DFT results

## Si(100)-2×1 with the dangling bond of every dimer atom saturated by one Cl, etch step (*Si)2(*SiCl)SiCl + HCl(g) → (*Si)2SiCl2 + *SiHCl (HCl breaking the Si-Si dimer bond; doped with P; P in place of a subsurface Si, two bonds from the site), 1.18 nm² cell
transition-state theory on RPBE//r²SCAN+rVV10 results
remark: r2SCAN+rVV10 missed its lab check on barriers; a state is metallic, and so sensitive to the k-mesh; for very heavy doping, and the dopant's effect is uncertain by about 0.1 eV
log10(r/s⁻¹) for barrier crossing per vacant site from the gas at 1 Torr and 25 °C: -35.0
log10(r/s⁻¹) for barrier crossing per vacant site from the gas at 1 Torr and 250 °C: -18.7
log10(r/s⁻¹) for barrier crossing per vacant site from the gas at 1 Torr and 600 °C: -9.9

## amorphous SiO2 with 4.1 OH per 100 Å² of surface, reaction C8H11O3Si* + H* → C8H12O3Si at a full inhibitor layer of trimethoxy(phenyl)silane (bound by SiPh(OMe)3 + H* → SiC8H11O2* + CH4O; 2.1 per nm²), 1.45 nm² cell
transition-state theory on r²SCAN+rVV10 results
remark: this method missed its lab check on layers' densities and losses; one patch of a glass that a learned potential made; the reference surface relaxed to a lower form; the slab has a lower form; with estimated vibrations
log10 of the net turnover frequency in s⁻¹ at 150 °C, neglecting competing reactions: -14.0
log10 of the net turnover frequency in s⁻¹ at 250 °C, neglecting competing reactions: -7.7
log10 of the net turnover frequency in s⁻¹ at 350 °C, neglecting competing reactions: -3.4
log10 of the net turnover frequency in s⁻¹ at 450 °C, neglecting competing reactions: -0.4

## EtNH2 adsorbed on hydroxylated monoclinic ZrO2(-111), with 4.5 bridging OH per nm², coverage 0.75 per nm², intact
r²SCAN+rVV10 results
q_ads (Bader, net): 0.05 e
vacuum level shift upon adsorption: -0.38 eV

## gas-phase abstraction from Pt(CH3)2(CO)2 by atomic hydrogen to form Pt(CH2)(CH3)(CO)2 and H2
transition-state theory with Eckart tunneling on ωB97M-V//ωB97X-D3(BJ) results
remark: not checked against measurements
log10 P_rxn (per collision, T = 100 °C, high-pressure limit): -6.1
log10 P_rxn (per collision, T = 200 °C, high-pressure limit): -5.3
log10 P_rxn (per collision, T = 300 °C, high-pressure limit): -4.8
log10 P_rxn (per collision, T = 400 °C, high-pressure limit): -4.4

## AlHF(ads) → AlF(ads) + H(ads) on the Ir(111) surface
optB88-vdW//rev-vdW-DF2 results
remark: the same calculation in rev-vdW-DF2 missed its lab check; a bond is so stretched that an adsorbate may be little more than its pieces; no saddle was found on the path
ΔE_max of the proposed path vs. adsorbed reactant: 0.20 eV

## SiO2 on Si0.5Ge0.5(001) biaxially strained to the Si lattice constant, mean line of the regular Ge atoms inside the Si0.5Ge0.5 in a stack
HSE06 ΔSCF results
remark: one small model of the interface; the alloy is an ordered stand-in
Ge 2p binding energy relative to gas-phase GeH4 (solid referenced to the Si0.5Ge0.5 valence band maximum, gas to the vacuum level): -7.70 eV

## the reaction Ti(CH3CH(CH2)CH3)(N(CH3)2)2Cl* → Ti(N(CH3)2)2Cl* + CH3CH(CH2)CH3* on Al-terminated Al3Ti(110)
rev-vdW-DF2 results
Ti–C distance in the transition state, breaking bond: 2.51 Å
ν_imag of the transition state (magnitude, slab frozen): 88 cm^-1
transition-state net Bader charge of the adsorbate: -1.31 e
ZPE correction to Ea,fwd: -0.06 eV

## clean tungsten (110) surface, methoxo(methyl)bis(methylcyclopentadienyl)hafnium adsorbed on a full inhibitor layer of pyridine (bound by pyridine → C5H4N* + ½ H2; 4.7 per nm²), 1.48 nm² cell
r²SCAN+rVV10 results
remark: not checked against measurements
adsorption energy for molecular (undissociated) adsorption, negative if favourable: -0.71 eV

## IGZO (InGaZnO4) (space group P2/m, No. 10), Zn_Ga-H_i, with its cations ordered, net spin 1 μB at charge +1 and 0 μB at charge 0
HISS results
remark: from an extrapolated curve; such values missed their lab check
reorganization energy in charge state +1, from the optimized geometry of charge state 0: 1.07 eV
mean number of phonons emitted (Huang–Rhys factor) on relaxing in charge state +1 from the charge 0 geometry: 35

## Ni(CH2CHCH2)2 adsorbed on Si-terminated NiSi2(111)
r²SCAN+rVV10//rev-vdW-DF2 results
remark: the same calculation in rev-vdW-DF2 missed its lab check on binding energies
adsorption Gibbs free energy ΔG_ads(T, p) at T = 200 °C and p = 10 Pa, harmonic approximation: -1.76 eV
adsorption Gibbs free energy ΔG_ads(T, p) at T = 300 °C and p = 10 Pa, harmonic approximation: -1.48 eV
adsorption Gibbs free energy ΔG_ads(T, p) at T = 400 °C and p = 10 Pa, harmonic approximation: -1.20 eV

## bimolecular gas-phase exchange MoOCl4 + Al(CH3)3 → MoO(CH3)Cl3 + Al(CH3)2Cl
r²SCAN-D4//ωB97X-D3(BJ) results
remark: not checked against measurements
298 K reaction enthalpy: -74.8 kJ mol⁻¹

## trimolybdenum silicide (Mo3Si) (space group Pm-3n, No. 223), atomic site-swapping disorder, long-range order parameter 0.89, where 1 is ordered and 0 random
PBEsol results
root-mean-square displacement of atoms from their ideal lattice positions: 0.04 Å
largest principal strain against the perfect crystal at equal volume (in any cell, uncertain by up to 2 points): 0.3 %

## SiH3OC(CH3)(CHC(CH3)(O))_ad → acac_ad + SiH3_ad on CoSi2(111) (Si termination), acac: acetylacetonate
rev-vdW-DF2 results
remark: not checked against measurements; a lower, chelated state may have been missed
reaction energy for separately adsorbed reactants and products: -0.55 eV

## Si3Ge (P-4m2 phase) in which phosphorus substitutes for 6.25% of the germanium (7.5×10²⁰ P atoms per cubic centimeter), ordered alloy, periodic array of neutral dopants, at the undoped r2SCAN lattice, no spin-orbit coupling
r²SCAN results
remark: the same calculation in HSE06 missed its lab check; the sampled k-points may miss some valleys
optical effective mass of the undoped host with the same number of electrons added in a jellium background: 0.444 m0
unscreened ωp of the jellium-compensated pristine host at equal electron concentration: 1.53 eV

## near-interface N vacancy in Al2O3/GaN(0001), 6.1 Å into the GaN from interface 2, the N face, (000-1), of GaN against Al2O3, at a site bonded to 4 Ga
HSE06 results
remark: one site in one model; not converged with the cell's size; this method missed its lab check
defect effective U parameter centered on charge state +2: -0.26 eV

## θ-alumina, Li hopping between interstitial positions, path: the lowest for long-range travel along one line, charge +1
HSE06 results
remark: not checked against measurements
lowest eigenvalue of the saddle-point elastic dipole tensor relative to the orientation-averaged ground state (positive for lattice expansion): -2.3 eV
intermediate principal component of the activation elastic dipole, saddle point minus orientation-averaged ground state (positive if it expands the crystal): -0.6 eV
max. principal value of the migration dipole tensor, transition state minus orientational average of the ground state (> 0 for expansion): 5.1 eV

## bare Cu(111), inhibitor layer of butanoic acid (bound by nPrCOOH → C4H7O2* + ½ H2), 1.48 nm² cell
r²SCAN+rVV10 results
remark: this method missed its lab check on layers' densities and losses
stepwise reaction energy per added molecule for a coverage increase from 0 to 0.7 molecules/nm²: -0.94 eV
stepwise reaction energy per added molecule for a coverage increase from 0.7 to 1.3 molecules/nm²: -1.03 eV
stepwise reaction energy per added molecule for a coverage increase from 1.3 to 2 molecules/nm²: -0.98 eV
stepwise reaction energy per added molecule for a coverage increase from 2 to 2.7 molecules/nm²: -1.12 eV
stepwise reaction energy per added molecule for a coverage increase from 2.7 to 3.4 molecules/nm²: -1.04 eV
stepwise reaction energy per added molecule for a coverage increase from 3.4 to 4 molecules/nm²: -1.07 eV

## fluorinated rutile SnO2 (110) facet with 9.3 × 10¹⁴ F atoms/cm², reaction Sn* + 4 F* + Hhfac(g) → Sn vacancy + SnF3(hfac)(g) + HF(g) at a top Sn atom (originally bonded to 5 O and 1 F), 1.29 nm² cell
rev-vdW-DF2//r²SCAN+rVV10 results
remark: r2SCAN+rVV10 missed its lab check on which materials etch; sensitive to the slab's thickness
overall reaction energy per removed atom: 4.60 eV

## titanium nitride (TiN) (space group Fm-3m, No. 225), H randomly substituted for N, 12.0 per 100 lattice sites, or 24% of the N sites
LDA on PBEsol geometries results
electronic density of states at the Fermi energy, N(EF): 0.43 states/(eV atom)

## Si vacancy near the heterointerface of Si0.5Ge0.5 coherently grown on Si(001), 3.5 Å into the Si0.5Ge0.5 from interface 1, at a site bonded to 2 Ge + 2 Si
HSE06 results
remark: one site in one model; shallow levels aren't counted
thermodynamically stable charge state for EF at the Si0.5Ge0.5 valence band maximum: 0.00 e
stable charge q at the Si0.5Ge0.5 conduction-band edge Fermi level position: -2 e

## Si3Ge (P-4m2) doped with bismuth to 7.5×10²⁰ cm⁻³ (6.25% of the germanium sites), ordered alloy, periodic array of neutral dopants, at the undoped r2SCAN lattice, no spin-orbit coupling
r²SCAN results
remark: not checked against measurements
impurity potential seen by electrons 0.21 eV from EC at a crystal momentum transfer of 0.57 Å⁻¹ (rms matrix element × V_cell): 47 eV Å³

## non-crystalline In–Ga–Zn oxide with [In]:[Ga]:[Zn] = 2:1:1, O atom (bonded to 2 In, 1 Ga and 1 Zn; 2.88 Å from the defect) at interstitial H (charge +1; as a hydroxyl; nearest metals Zn at 2.4 Å, Ga at 2.5 Å, In at 2.6 Å, In at 2.7 Å and In at 2.7 Å)
r²SCAN results
remark: not checked against measurements; a learned potential made the glass; without the cell's charged background, about 0.2 eV higher per unit of positive charge; with the core hole its sign may differ
initial-state O 1s core-level binding energy shift relative to the O average in the defect-free film: 0.54 eV
initial-state contribution to the O 1s binding energy shift, referenced to the same atom with no defect present: 0.30 eV

## non-crystalline In–Ga–Zn oxide with [In]:[Ga]:[Zn] = 2:2:1, O atom (bonded to 3 In at 2.00 to 2.10 Å), defect-free, quenched sample 1
HSE06 on r²SCAN geometries results
remark: such values missed their lab check; a learned potential made the glass
C_Q(¹⁷O): 4.72 MHz

## amorphous Si3N4 with 4.3 NH2 and 4.3 NH per nm², reaction N-H* + Ru(EtCp)2 → N-Ru(EtCp)* + EtCpH (Ru(EtCp)2 = bis(ethylcyclopentadienyl)ruthenium) at a full inhibitor layer of methanesulfonic acid (bound by MeSO3H + NH2* → CH3SO3* + NH3; 3.4 per nm²), less one molecule per cell,, 1.16 nm² cell, gas at 10 Pa
transition-state theory on ωB97M-V//r²SCAN+rVV10 results
remark: not checked against measurements; a spectator ligand has slipped on or left its metal; an unconfirmed saddle; its edge-sharing tetrahedra may be unusually reactive; one patch of a glass that a learned potential made; the slab has a lower form; with estimated vibrations
Arrhenius activation energy of the reaction from the adsorbed state at 250 °C: 3.70 eV
log10 of the first-order rate constant for reaction of the adsorbed species, in s⁻¹, at 250 °C: -22.7
log10 of the rate constant of the reverse reaction in s⁻¹ at 250 °C: -0.8
log10 of the reaction probability per impingement at T = 250 °C: -32.1

## Si4O5N2 glass, reaction Si-N + NH3 → Si-NH2 + H-N of one molecule with one Si-N bond, at one 1.84 Å bond picked for a low transition state and for a low product, with the attacked Si bonded to 3 O and 1 N, and the leaving N to 3 Si at angles of 110° and 142° to the bond
PBE0-D3(BJ) on r²SCAN+rVV10 geometries results
remark: the same calculation in r2SCAN+rVV10 missed its lab check on reaction energies; a learned potential made the glass; the molecule falls apart with no barrier
energy of reaction from the separated gas molecule and glass, negative when energetically favored: -2.00 eV

## amorphous InGaO_x (In/Ga = 1/1), In atom (bonded to 6 O; 2.91 Å from the defect) at an O vacancy holding two H (charge +2; as one H on metal and a hydroxyl; the missing O was bonded to 1 In and 2 Ga; nearest metals Ga at 1.8 Å, Ga at 1.9 Å, In at 2.4 Å, Ga at 3.4 Å and In at 3.8 Å)
LAK on r²SCAN geometries results
remark: such values missed their lab check, which had only other elements; a learned potential made the glass
quadrupole coupling constant C_Q of ¹¹⁵In: 173 MHz

## bcc-Mo(001)/O/bcc-Mo(001) with an interfacial O areal density of 28.5 nm⁻², listed from the bottom up, close-packed rows parallel
r²SCAN results
remark: this method missed its lab check; an idealized interface; a lower structure may exist
work of separation at the weakest cut: 1.59 J m-2

## hydroxyl-covered monoclinic HfO2(-111) with OH densities of 2.3 nm⁻² (terminal) and 2.3 nm⁻² (bridging), surface Hf atom (bonded to 6 O, and to O of the adsorbate; 2.0 Å below the adsorbate-free surface's top heavy atom; one of 2 alike) beside intact adsorbed Hf(OMe)4, coverage 0.76 per nm²
PBEsol ΔSCF on r²SCAN+rVV10 geometries results
remark: its lab check passed, but had no case like this; a bond of the surface opens; less sure for a transition metal in a compound
Hf 4f7/2 chemical shift referenced to the substrate's own Hf 4f7/2 line: 0.02 eV

## alpha-germanium, point defect Cd_Ge, charge -2, no free-carrier scattering, 1e20 defects/cm³
HSE06 (partly with r²SCAN force constants) + T-matrix and Boltzmann transport results
remark: the same calculation in r2SCAN missed its lab check on dopants that give free carriers
phonon heat conductivity at a temperature of 200 K: 55.8 W/mK
phonon heat conductivity at a temperature of 400 K: 31.0 W/mK
phonon heat conductivity at a temperature of 600 K: 21.8 W/mK

## elementary step H2O* → OH* + H* at the Al/Co-terminated (110) surface of CoAl
harmonic transition-state theory on r²SCAN+rVV10//rev-vdW-DF2 results
remark: the same calculation in rev-vdW-DF2 missed its lab check on barriers; the slab's lower magnetic state isn't used
200 °C forward rate constant, log10(k/s⁻¹): 8.9
300 °C forward rate constant, log10(k/s⁻¹): 9.5
400 °C forward rate constant, log10(k/s⁻¹): 9.9
log10 of the backward rate constant in site⁻¹ s⁻¹ at 300 °C and unit coverages: -3.0
log10 of the reaction probability per gas-surface collision at 300 °C: -1.7

## hydroxylated wz-ZnO(0001) slab with a bridging OH surface density of 5.6 nm⁻², reaction SiMe3(NMe2) → SiMe3* + NMe2* (SiMe3(NMe2) = (dimethylamino)trimethylsilane), 1.08 nm² cell, gas at 10 Pa
transition-state theory on rev-vdW-DF2//r²SCAN+rVV10 results
remark: this method missed its lab check on sticking probabilities; includes a rearrangement of the surface; the polar slab has an unscreened field; the saddle may be that of another motion
Arrhenius activation energy of the reaction from the adsorbed state at 250 °C: 0.46 eV
log10 of the first-order rate constant for reaction of the adsorbed species, in s⁻¹, at 250 °C: 7.2
base-10 logarithm of the per-site forward rate in s⁻¹ at 250 °C, assuming no reverse reaction: -2.6

## CH3* on Al/Sc-terminated Al3Sc(111) precovered with 16.4 Al*/nm², 1.16 nm² cell
RPBE//rev-vdW-DF2 results
remark: the same calculation in rev-vdW-DF2 missed its lab check on clean surfaces; the surface itself rearranges
adsorption energy E_ads (negative = bound): -2.26 eV
adsorption energy difference from the bare surface (positive if weaker): -0.60 eV